First-principles data

crystal; symmetry; system; method; remark; result
Ni3Si (trinickel silicide); Pm-3m; uniaxial [110] strain of -1%; r²SCAN; -; "density of states within about 0.2 eV of the Fermi energy 0.542 states/eV per atom; mean Fermi speed 1.590 10⁵ m/s; elastic strain energy 1.065 meV per atom; uniaxial stress σ (positive in tension) -3.408 GPa"
As2OSeS; P1; -; rVV10; without LO-TO splitting; highest-frequency Γ mode without LO–TO splitting 657 cm⁻¹
CaYIrRh3; R3m; +1.2% [0001]/[1-100] shear strain; r²SCAN; -; "density of states within about 0.2 eV of the Fermi energy 0.789 states/eV per atom; elastic strain energy 0.452 meV per atom; shear stress component 0.668 GPa"
NbRu2; Fd-3m; -; MACE-MPA-0 (machine-learned potential); -; volume per atom 15.5 Å³/atom
Ca4MgTe5; Immm; -; HSE; -; volume per atom 31.2 Å³/atom
NaCu3O2; P2; -; N12; -; theoretical bandgap 1.06 eV
ordered Ga0.25Al0.75As0.75Sb0.25; Pmm2; -; GGA-PBEsol; doubtful; static dielectric constant κ 13.3
Mg4PtAu3Ga2; C2; -; GGA-PBEsol; -; E_form -0.52 eV per atom
AgPN2; I-42d; -; BLYP; -; lowest optical phonon frequency at Γ (imaginary shown as negative) 99.85 cm⁻¹
TaNiSi4; R-3m; -; GGA-PBEsol; doubtful; "ab-plane unscreened plasma frequency 4.543 eV; ω_p ∥ c 5.402 eV; ρ_0 × λ (∥ c) 10.37 10⁻¹⁶ Ω m²"
MnTe (manganese monotelluride); P4_2/mnm; -; GGA-PBEsol; not the ground state; net spin moment 2.45 μB/atom
ScAuCo4; F-43m; -; SevenNet-l3i5 (machine-learned potential); -; bulk modulus B 138 GPa
CaIr2SiSn; I4mm; -; PET-OMAD-S (machine-learned potential); -; E_form -0.67 eV per atom
Ba2Ca2P2O; I4/mmm; -; GGA-PBEsol; -; lowest optical phonon frequency at Γ (imaginary shown as negative) 71.17 cm⁻¹
Nb2CP2; C2/m; -; rVV10; -; volume per atom 14.4 Å³/atom
In4P3As; P3m1; -; MS0; -; m_e* 0.06 mₑ
FrCsPb2F6; Fm-3m; -0.8% (111) biaxial strain; HSE; -; "theoretical E_g (direct) 3.879 eV; elastic strain energy 0.475 meV per atom; average of the two in-plane principal stresses (tension taken as positive) -0.409 GPa"
BaRh2Sb2; I4/mmm; -; HISS; without LO-TO splitting; highest-frequency Γ mode without LO–TO splitting 236 cm⁻¹
ordered Cs0.4Rb0.6H; C2/m; -; r²SCAN; doubtful; m_e* 0.54 mₑ
Au3Cu; Pm-3m; -1% biaxial strain in the (110) plane; GGA-PBEsol; doubtful: the k-mesh, or the interpolation on it, may be too coarse; "density of states within about 0.2 eV of the Fermi energy 0.301 states/eV per atom; mean Fermi speed 8.418 10⁵ m/s"
Sr2SiO4 (distrontium silicate); P2_1/m; -; rigid-ion Morse (force field); -; "Voigt–Reuss–Hill shear modulus 17.35 GPa; E_Hill 46.51 GPa; isotropic Poisson ratio (VRH) 0.341; polycrystalline longitudinal sound velocity 4.213 km/s; transverse acoustic velocity v_T in polycrystalline form 2.072 km/s; Debye temperature from elastic constants 276.7 K"
Ir4PdAuZn6; I4/mmm; -1% uniaxial strain along [001]; HSEsol; -; "density of states within about 0.4 eV of the Fermi energy 0.274 states/eV per atom; elastic strain energy 0.778 meV per atom; uniaxial stress σ (positive in tension) -1.865 GPa"
SrRuTeO6; P312; at 20 gigapascals; TPSSh; -; theoretical bandgap 1.09 eV
Fe5Li; P4/mmm; -; HSE; -; theoretical bandgap 0.00 eV